DFT results

| Formula | Space group | System | Theory | Result |
|---|---|---|---|---|
| Sn3Zn5Se8 | R-3m | - | r2SCAN+rVV10 | near-Fermi-level density of states (DOS, window half-width ≈ 0.4 eV) 0.140 states/eV per atom |
| Pd4SO3 | I-42m | - | PET-OMAD-S (machine-learned potential) | Hill shear modulus 29.61 GPa; E_VRH 83.23 GPa; max. Γ phonon freq. (computed cell) 559.1 cm-1; ΔH_mix relative to PdO (P42/mmc) and PdS (P42/mmc) 38.51 meV/atom; Poisson's ratio from the Hill-averaged bulk and shear moduli 0.405; polycrystalline P-wave velocity 4.909 km/s |
| AlIn3Te6 | R3 | - | PBEsol+D3 | average volume per atom 29.7 Å³ per atom |
| orthorhombic ZnGeN2 | Pna21 | under uniaxial strain of -2% in the [100] direction | PET-MAD-S 1.6 (machine-learned potential) | energy relative to the unstrained structure 3.913 meV/atom; σ (uniaxial, tension positive) -5.474 GPa |